DFT results

Cd4S3Se3Zn2 [P3m1] by DFT (PBEsol) => formation energy -0.62 eV atom⁻¹